Simulation summary

Task: estimate the optB88-vdW result for FeB4 in No. 58.
Answer: density of electronic states g(E) within roughly 0.4 eV on either side of the Fermi level 0.354 states/eV per atom